Calculated properties

According to DFT (r2SCAN), monoclinic CdHg5Se2Te4 (space group Cm) (at p = 1 GPa) has a lowest optical-branch frequency at the BZ center (negative for an imaginary mode) of 15.75 cm-1.
According to optB88-vdW, RuPt5Al6 (space group C2/m) (remark: doubtful: it includes the strain energy of another functional's geometry) has an E_f of -0.92 eV per atom.
At the DFT (r2SCAN) level, orthorhombic ZrTaAl (space group Imma) shows an intrinsic resistivity at 300 K of 61.5 micro-ohm cm.
According to OFR2, cubic NbIr7 (space group Fm-3m) (fixed ZrIr7 cell) has a calculated bandgap of 0.00 eV.
According to hybrid DFT (HSE06), tetragonal Sr2PdAgN (space group P4/mmm) has a lowest optical-branch frequency at the BZ center (negative for an imaginary mode) of 35.22 cm-1.
According to HSEsol, rhombohedral YInSSe (space group R3m) has a calculated bandgap of 1.11 eV.
According to DFT (r2SCAN), TiCo2Al3 (space group P4/mmm) has a density of states N(E) averaged over approximately E_F ± 0.4 eV of 0.542 states/eV per atom and a maximum zone-centre phonon frequency ω_max of the modelled cell of 407.2 cm-1.
At the DFT-PBEsol level, LaYCN2O2 (space group P3m1) (remark: doubtful) shows an effective mass of electrons of 1.47 m_0.
At the HISS level, tetragonal Sr2CuAg (space group P4/mmm) shows a calculated bandgap of 0.00 eV.
At the HISS level, CuAuZnGeS4 (space group I-4) shows a volume of 19.8 Å^3/atom.
At the DFT-PBEsol level, cubic LiScAuAl (space group F-43m) shows a K_0 of 99 GPa.
According to DFT-PBEsol, B5P3AsSb (space group R3m) (+3.6% shear strain between [1-100] and [0001]) has a lowest optical-branch frequency at the BZ center (negative for an imaginary mode) of 86.58 cm-1.
At the DFT (r2SCAN) level, cubic ordered Sr0.25Ca0.75F2 (space group Pm-3m) shows a ρ of 3.532 g/cm^3, a mean NN distance of 2.382 Å, a cell parameter a of 5.531 Å, a mean separation ⟨d⟩ between calcium and its 8 closest neighbors of 2.376 Å and a mean separation ⟨d⟩ between strontium and its 8 closest neighbors of 2.454 Å.
According to CHGNet 0.3.0 (machine-learned potential), zincblende gallium nitride (ε_biax = -2.4% in the (001) plane, all other strains zero) has an energy difference ΔE with respect to the unstrained lattice of 19.14 meV atom⁻¹ and an avg. in-plane stress (+ = tension) of -10.80 GPa.
According to PET-OMat-S (machine-learned potential), AlWCN (space group P3m1) has a lowest optical-branch frequency at the BZ center (negative for an imaginary mode) of 114.6 cm-1.
At the PET-OMAD-S (machine-learned potential) level, V2MoAu (space group P4/mmm) shows a volume of 14.5 Å^3/atom.
According to DFT (r2SCAN), Hf2N2Se (space group P-3m1) has an E_f of -1.88 eV per atom.
According to MACE-MPA-0+D3(BJ) (machine-learned potential), Ba2Ca2Zn2BiAs3 (space group Cm) has a K_0 of 44 GPa.
At the BEEF-vdW level, monoclinic RbKAuBi (space group P2_1/m) shows an effective mass of electrons of 0.20 m_0.
At the r²SCAN+D3(BJ) level, triclinic ordered NI0.75Br0.25Cl (space group P-1) (remark: doubtful: the cell may not be fully relaxed) shows a maximum zone-centre phonon frequency ω_max of the modelled cell of 2403 cm-1.
According to DFT (LDA), cubic Ca3SnTe4 (space group Pm-3m) has a K_0 of 45 GPa.
At the DFT-PBEsol level, ScRuZn2 (space group I4/mmm) (on the lattice of YRuZn2) shows a basal-plane ρ_e-ph at room temperature of 16.99 micro-ohm cm, an e-ph resistivity at room temperature (I ∥ c) of 31.54 micro-ohm cm, a dimensionless electron–phonon coupling λ_el-ph of 0.374 and a 300 K electron mean free path of 6.629 nm.
At the DFT (LDA) level, tetragonal NbAg (space group P4/nmm) shows a density of states N(E) averaged over approximately E_F ± 0.2 eV of 0.728 states/eV per atom.
At the DD-r²SCANH level, elpasolite Cs2NaScBr6 shows a calculated bandgap of 6.20 eV.